| compound | space group | functional | index of refraction calculated with HSE06 | optical birefringence from the HSE06 hybrid functional |
|---|---|---|---|---|
| In2V2O7 | C2/m | HSE06, on the structure from r2SCAN+U, of the electrons alone, at long wavelengths | 2.325 | 0.495 |
| CaIn2O4 | P21/c | HSE06, on the structure from r2SCANh, of the electrons alone, at long wavelengths | 1.965 | 0.040 |